Calculated properties

crystal  space group  method  permittivity at 633 nm (ε1)  permittivity at 633 nm (ε2)
Zr2Ag2GeSiAs2  P-4m2  r²SCAN  6.7  20
Y2ScZrN4  P2/m  r²SCAN  1.6  0.43
Sn2TeSe3  Pmn21  r²SCAN+rVV10  12  10
tetragonal La2Pd4CuP3  #115  r²SCAN  1.9  13
tetragonal Pt5SnSi  #123  r²SCAN  -2.8  29
tetragonal La6CoNiSn2  #139  r²SCAN  3.6  16
monoclinic Co2GeSi  #4  r²SCAN  14  21
orthorhombic Ca3Pd2Ag  #65  r²SCAN  -13  6.6
hexagonal YZnGe  #187  r²SCAN  7.0  19
Cs2PaTe3O12  R-3m  r²SCAN  3.4  0.22
PtAg3  Pm-3m  r²SCAN  -9.3  14
orthorhombic La2SiP  #63  r²SCAN+rVV10  7.4  11
trigonal YbCd(OH)2Br2  #156  r²SCAN+rVV10  4.0  0.71
orthorhombic Ba3Ge5  #63  r²SCAN  9.2  9.2
trigonal Ca2Pd4GeSi  #164  r²SCAN  -5.5  4.3
Y2NiAl7  I41md  r²SCAN  -3.1  28
tetragonal Cu2AsTe4  #111  r²SCAN+rVV10  2.0  11
orthorhombic BaCuMg2S4  #63  r²SCAN  3.1  1.7
La2Ir4AsP3  P-4m2  r²SCAN  7.1  16
Ba3Ir2Sn4  C2/m  r²SCAN  3.5  13
Zr2CO  R-3m  r²SCAN  -3.4  11
hexagonal Mg3Ga4Ge2  #189  r²SCAN  -3.9  48
tetragonal LaPtCuIn2  #129  r²SCAN  -6.0  14
tetragonal La2ScSn  #123  r²SCAN  -4.0  19